Simulation summary

W4Ir2PtAg [Pmm2], (001) plane strained biaxially by -1%
functional: PET-MAD-S 1.6 (machine-learned potential)
energy relative to the unstrained cell: 5.046 meV/atom
mean in-plane stress, positive in tension: -5.430 GPa

Mo2SSe2Te [P3m1], under biaxial strain of +3% in the (0001) plane, other dimensions fixed
functional: r²SCAN+rVV10
energy relative to the unstrained cell: 23.99 meV/atom
mean in-plane stress, positive in tension: 5.933 GPa

Cd4SeTeS2 [Amm2], under biaxial strain of +1.6% in the (100) plane, other dimensions fixed
functional: GGA-PBEsol
energy relative to the unstrained cell: 4.654 meV/atom
mean in-plane stress, positive in tension: 1.804 GPa

CuAu-type copper indium sulfide, (001) plane strained biaxially by +0.8%
functional: PET-OMAD-S (machine-learned potential)
energy relative to the unstrained cell: 0.577 meV/atom
mean in-plane stress, positive in tension: 0.554 GPa

Ag3Cu4 [I4/mmm], (001) plane strained biaxially by -3%
functional: PET-OMat-S (machine-learned potential)
energy relative to the unstrained cell: 3.538 meV/atom
mean in-plane stress, positive in tension: -1.319 GPa

Ga3AlSe3S [P3m1], (0001) plane strained biaxially by +1.5%
functional: r²SCAN+D3(BJ)
energy relative to the unstrained cell: 4.103 meV/atom
mean in-plane stress, positive in tension: 1.852 GPa

Sr5Ag [P4/mmm], under biaxial strain of +2% in the (100) plane, other dimensions fixed
functional: GGA-PBEsol
remark: doubtful
energy relative to the unstrained cell: 4.769 meV/atom

Ti2Mo5Co [Pmmm], under uniaxial strain of +2% in the [100] direction
functional: PET-OMat-S (machine-learned potential)
energy relative to the unstrained cell: 4.262 meV/atom
uniaxial stress, positive in tension: 4.428 GPa

C13H10N4O5 [C2], +3% biaxial strain in the (010) plane
functional: rVV10
energy relative to the unstrained cell: 1.637 meV/atom
mean in-plane stress, positive in tension: 0.834 GPa

Na5HF4 [C2/m], +0.5% biaxial strain in the (010) plane
functional: GGA-PBEsol
energy relative to the unstrained cell: 0.019 meV/atom
mean in-plane stress, positive in tension: 0.444 GPa

FeAg3F7 [Cmmm], sheared by +1.8% between the [100] and [001] axes
functional: SevenNet-0 (machine-learned potential)
energy relative to the unstrained cell: 0.160 meV/atom
shear stress: 0.190 GPa

Ni3Au2Zn3 [P-4m2], under uniaxial strain of +0.75% in the [001] direction
functional: CHGNet 0.3.0 (machine-learned potential)
energy relative to the unstrained cell: 0.101 meV/atom
uniaxial stress, positive in tension: 0.329 GPa

Sr2Sc2O5 [P4/mmm], under uniaxial strain of -2% in the [100] direction
functional: GGA-PBEsol
energy relative to the unstrained cell: 0.188 meV/atom
uniaxial stress, positive in tension: -0.239 GPa

TiSn3O8 [Immm], (001) plane strained biaxially by +2%
functional: MACE-MPA-0 (machine-learned potential)
energy relative to the unstrained cell: 13.02 meV/atom
mean in-plane stress, positive in tension: 8.291 GPa

Fe5Ge2 [Ibam], (001) plane strained biaxially by +1%
functional: SevenNet-0 (machine-learned potential)
energy relative to the unstrained cell: 1.147 meV/atom
mean in-plane stress, positive in tension: 1.464 GPa

Cs2MnF6 [P-3m1], +2% biaxial strain in the (0001) plane, other dimensions held
functional: PET-OMat-S (machine-learned potential)
energy relative to the unstrained cell: 2.395 meV/atom
mean in-plane stress, positive in tension: 0.941 GPa